Calculated properties

Formula, Space group, Case, Method, Remark, Result
W3SnS7Se, P3m1, "neutral F interstitial, 36-atom cell", rVV10, -, density of states within about 0.4 eV of the Fermi energy 0.148 states/eV per atom
orthorhombic Au5In3, Cmcm, "neutral hydrogen interstitial defect (H_i), 32-atom cell", r²SCAN, -, density of states within about 0.4 eV of the Fermi energy 0.305 states/eV per atom
trigonal Ti3CrAl2C2, P3m1, "zirconium substituting for titanium (Zr_Ti) (site 3 of 3), 1 in 12", r²SCAN, -, density of states within about 0.4 eV of the Fermi energy 0.468 states/eV per atom
CuAl2-type AgIn2, -, -, N12, -, density of states within about 0.4 eV of the Fermi energy 0.385 states/eV per atom
hexagonal Ti6BP2, P-62m, "neutral hydrogen interstitial defect (H_i), 27-atom cell", HSE06, -, density of states within about 0.4 eV of the Fermi energy 0.263 states/eV per atom
tetragonal Pd2Au2Al, I4/mmm, "tin substituting for aluminum (Sn_Al), 1 in 5", HSE06, -, density of states within about 0.4 eV of the Fermi energy 0.262 states/eV per atom
ScCu5Sn2, P4/mmm, "Y substituting for Sc, 1 in 4", r2SCAN+SOC, -, density of states within about 0.4 eV of the Fermi energy 0.313 states/eV per atom
orthorhombic Hf3GaC, Cmcm, "neutral hafnium-on-gallium antisite (Hf_Ga), 30-atom cell", PBEsol, -, density of states within about 0.4 eV of the Fermi energy 0.556 states/eV per atom
Hf4TiCN4, I4/m, "neutral Ti-on-Hf antisite, 30-atom cell", PBEsol, -, density of states within about 0.4 eV of the Fermi energy 0.333 states/eV per atom
rhombohedral silver indium selenide (AgInSe2), R-3m, "beryllium substituting for indium (Be_In), 1 in 7", PBEsol, -, density of states within about 0.4 eV of the Fermi energy 0.322 states/eV per atom
W3VS6Se2, Imm2, -, optB88-vdW, -, density of states within about 0.4 eV of the Fermi energy 0.337 states/eV per atom
orthorhombic Fe3CoPtNi3, Fmmm, "neutral platinum monovacancy (V_Pt), 32-atom cell", PBEsol, -, density of states within about 0.4 eV of the Fermi energy 0.956 states/eV per atom; near-EF spin polarization -40.95 %; total spin moment ms of the cell 47.09 μB; largest local spin magnetic moment μ_spin 2.803 μB
cubic V3Al2C, P4_132, "boron substituting for carbon (B_C), 25% B", r²SCAN, -, density of states within about 0.4 eV of the Fermi energy 0.485 states/eV per atom
CuPd6AuSn4, P-3m1, "Mg substituting for Au, 1 in 4", r2SCAN+SOC, -, density of states within about 0.4 eV of the Fermi energy 0.311 states/eV per atom
hexagonal Co3Pd4Ni, P-6m2, "silver substituting for palladium (Ag_Pd) (site 2 of 2), 2.78% Ag", PBEsol, -, density of states within about 0.4 eV of the Fermi energy 1.149 states/eV per atom; near-EF spin polarization -64.97 %; total spin moment ms of the cell 68.22 μB; largest local spin magnetic moment μ_spin 2.037 μB
trigonal W2Mo3AlN6, P3m1, "neutral tungsten monovacancy (V_W) (site 1 of 2), 48-atom cell", HSE06, -, density of states within about 0.4 eV of the Fermi energy 0.353 states/eV per atom
tetragonal BaPdGeSi2, I4mm, -, PBEsol, -, density of states within about 0.4 eV of the Fermi energy 0.329 states/eV per atom
hexagonal BaPtBi, P-6m2, "neutral platinum-on-bismuth antisite (Pt_Bi), 24-atom cell", r²SCAN, -, density of states within about 0.4 eV of the Fermi energy 0.632 states/eV per atom
monoclinic PtPd2Te4Se2, Cm, "chlorine substituting for selenium (Cl_Se) (next to 3 Pd), 1 in 6", optB86b-vdW, "doubtful: the average over energy may be far from the value at the Fermi level itself, and can even change the other way", density of states within about 0.4 eV of the Fermi energy 0.417 states/eV per atom
tetragonal CaFeB, P4/nmm, "neutral calcium interstitial (Ca_i), 24-atom cell", HSE06, -, density of states within about 0.4 eV of the Fermi energy 0.338 states/eV per atom; near-EF spin polarization 0.53 %; total spin moment ms of the cell 9.159 μB; largest local spin magnetic moment μ_spin 1.435 μB
monoclinic CaIn2SnTe4, P2/m, "neutral tin interstitial (Sn_i), 32-atom cell", r2SCAN+SOC, -, density of states within about 0.4 eV of the Fermi energy 0.347 states/eV per atom
TiMo3C2N2, P3m1, "P substituting for C (next to 3 Mo and 3 Ti), 1 in 8", HSE06, -, density of states within about 0.4 eV of the Fermi energy 0.217 states/eV per atom; near-EF spin polarization -22.17 %; total spin moment ms of the cell 3.887 μB; largest local spin magnetic moment μ_spin 0.535 μB
TaMn2S6, C2/m, -, HSE06, -, density of states within about 0.4 eV of the Fermi energy 0.255 states/eV per atom; near-EF spin polarization 60.04 %; largest local spin magnetic moment μ_spin 3.516 μB
Sc3Ag4Ge2, P31m, -, HSE06, -, density of states within about 0.4 eV of the Fermi energy 0.353 states/eV per atom
hexagonal TiPdGe, P-62m, "lead substituting for germanium (Pb_Ge) (next to 6 Pd and 3 Ti), 11.1% Pb", r2SCAN-L, "doubtful: the average over energy may be far from the value at the Fermi level itself, and can even change the other way", density of states within about 0.4 eV of the Fermi energy 0.639 states/eV per atom
hexagonal Ru2B3, P6_3/mmc, -, BEEF-vdW, -, density of states within about 0.4 eV of the Fermi energy 0.213 states/eV per atom
HfSnS2Te2, P3m1, "Bi substituting for Te (site 4 of 4), 1 in 12", rVV10, -, density of states within about 0.4 eV of the Fermi energy 0.411 states/eV per atom
CaCo3V4O12, Im-3, "neutral V vacancy, 40-atom cell", HSE06, -, density of states within about 0.4 eV of the Fermi energy 0.024 states/eV per atom; near-EF spin polarization 83.04 %
trigonal HfTaSe3Te, P3m1, "arsenic substituting for tellurium (As_Te), 1 in 4", vdW-DF3-opt2, -, density of states within about 0.4 eV of the Fermi energy 0.359 states/eV per atom
trigonal TaW4MoN6, P3m1, "neutral tungsten monovacancy (V_W) (site 1 of 4), 48-atom cell", r²SCAN, -, density of states within about 0.4 eV of the Fermi energy 0.536 states/eV per atom
Ta2NbGa2, P4/mbm, "W substituting for Ta, 1 in 12", PBEsol, -, density of states within about 0.4 eV of the Fermi energy 0.360 states/eV per atom
rhombohedral Ta4GaTeSe3S4, R3m, -, HSE06, -, density of states within about 0.4 eV of the Fermi energy 0.222 states/eV per atom